tetragonal Pd3YGe [P4mm, no. 99]; DFT-PBEsol; formation energy: -0.77 eV/atom
Sc5In2N7 [C2/m]; r2SCAN+rVV10 (remark: doubtful: it includes the strain energy of another functional's geometry); formation energy: -1.62 eV/atom